Calculated properties

- RuPt14Pd intermetallic (space group P4/mmm, no. 123), neutral antisite ruthenium on the platinum sublattice (site 1 of 5), 32-atom cell: HSE density of electronic states g(E) within roughly 0.4 eV on either side of the Fermi level 1.072 states/eV per atom